First-principles data

PBEsol predicts that monoclinic TiWCoPtSi4 [Cm] (remark: doubtful: the cell and its end members may not have kept one structure) has an alloy formation enthalpy from the P2/m parent compounds TiWPt2Si4 and TiWCo2Si4 of 17.33 meV per atom.